Crystal & Space group & Theory & Result \\
\hline
IrSrO3 & C2/c, No. 15 & r2SCAN & Ir local moment 0.47 μ_B \\
Ta2MnCo3 & R-3m & r2SCAN & mean net atomic charge of Ta from Bader analysis 0.98 e; mean net atomic charge of Mn from Bader analysis 0.03 e; mean net atomic charge of Co from Bader analysis -0.66 e \\
Sr3P2S8 & P-3m1, No. 164 & r2SCAN & P 3p orbital occupancy per atom 2.8; S 3p orbital occupancy per atom 4.9; occupied S 3p band centre relative to the VBM -2.41 eV \\
Ga4Ir3NiLa2 & P-4m2, No. 115 & r2SCAN & elastic stiffness C11 174 GPa; elastic stiffness C12 99.3 GPa; elastic stiffness C13 123 GPa; elastic stiffness C33 178 GPa; elastic stiffness C44 40.6 GPa; elastic stiffness C66 20.9 GPa \\